Calculated properties

polar orthorhombic (Pca21) Hf0.25Zr0.75O2 with La on 6.25% of the cation sites and compensating vacancies on 1.56% of the O sites, stress-free, one quasi-random Zr23Hf7La2O63 cell
functional: r2SCAN meta-GGA
remark: not checked against measurements
computed Eg (counting any defect levels): 4.0 eV